We ran DD-PBE0 on r²SCAN+rVV10 geometries on perovskite SrHfO₃ with 1 N_O and 1 F_O substitutions in 8 formula units (stress-free P1 structure, lowest-energy arrangement identified) (remark: not checked against measurements) and found that its calculated band-gap energy is 5.58 eV.
When the reaction ScCp2* + H* → Sc(Cp)* + CpH* on Al/Sc-terminated Al3Sc(111) is calculated with rev-vdW-DF2 (remark: this method puts whole depositions too far uphill), the surface reaction energy ΔE, each adsorbate in its own cell is 0.78 eV.